Calculated properties

rutile GeO₂, substitutional Sc impurity at the Ge site, charge 0, spin 1/2, about Cs symmetry, nucleus: Ge with 6 O at 1.81 to 1.95 Å, 1.95 Å from the atom with the most spin by r2SCAN on HSE06 geometries → germanium-73 quadrupole coupling constant (QCC) 20.3 MHz, Voronoi atomic spin population ρ -0.007 electrons